DFT results

| Compound | Space group | Method | Result |
|---|---|---|---|
| Ca2NiSi | R3m | r2SCAN+rVV10 | interband ε2 (3 eV) 4.0; interband ε2 (5 eV) 3.7 |
| LaScSe2 | R-3m | DFT (r2SCAN) | interband ε2 (0.5 eV) 45; interband ε2 (0.75 eV) 8.7; interband ε2 (1 eV) 4.0; interband ε2 (1.25 eV) 2.9; interband ε2 (1.5 eV) 2.6; interband ε2 (2 eV) 2.5 |
| Zr4In2N | I41/amd | DFT (r2SCAN) | interband ε2 (0.5 eV) 47; interband ε2 (0.75 eV) 40; interband ε2 (1 eV) 31; interband ε2 (1.25 eV) 30; interband ε2 (1.5 eV) 24; interband ε2 (2 eV) 24 |
| Ti2Rh3Zn | P-3m1 | DFT (r2SCAN) | interband ε2 (0.5 eV) 48; interband ε2 (0.75 eV) 28; interband ε2 (1 eV) 27; interband ε2 (1.25 eV) 26; interband ε2 (1.5 eV) 27; interband ε2 (2 eV) 19 |
| Sc2Rh4GaGe | P4/mmm | DFT (r2SCAN) | interband ε2 (3 eV) 15; interband ε2 (5 eV) 16 |
| Ti6C2O3N | C2/m | DFT (r2SCAN) | interband ε2 (3 eV) 3.8; interband ε2 (5 eV) 6.4 |
| Ni3ZnN | Pm-3m | DFT (r2SCAN) | interband ε2 (0.5 eV) 66; interband ε2 (0.75 eV) 16; interband ε2 (1 eV) 12; interband ε2 (1.25 eV) 11; interband ε2 (1.5 eV) 15; interband ε2 (2 eV) 12 |
| MgPd5Cu4 | P4/mmm | DFT (r2SCAN) | interband ε2 (0.5 eV) 23; interband ε2 (0.75 eV) 20; interband ε2 (1 eV) 26; interband ε2 (1.25 eV) 32; interband ε2 (1.5 eV) 31; interband ε2 (2 eV) 18 |